Simulation summary

Calculations on CrAs2O7 (P1) with LDA yield a TDDFT reflectance at 58.4 nm of 10.9 %, a TDDFT reflectance at 30.4 nm of 0.59 %, a TDDFT absorption depth at 58.4 nm of 7.2 nm and a TDDFT absorption depth at 30.4 nm of 21.7 nm. With PBE, we obtain for hafnium selenite (Hf(SeO3)2) (P-3) a ρ of 4.16 g/cm3, an energy above the convex hull of competing phases of 23 meV/atom and a crystal binding energy relative to isolated atoms of 5.04 eV/atom. Calculations on Ba2CdSb2 (Ibam) with HSE06 yield a calculated band-gap energy of 0.74 eV. With r2SCAN+rVV10 fit to orders, mean field, we obtain for Sr2Fe2O5 (C2/c) (transition: Néel) a mean-field T_N from exchange constants fitted to magnetic orderings of 1417 K.